DFT results

## HfH2Se2 (C2/m, #12)
mBEEF results
remark: doubtful
effective mass of electrons: 0.56 m_e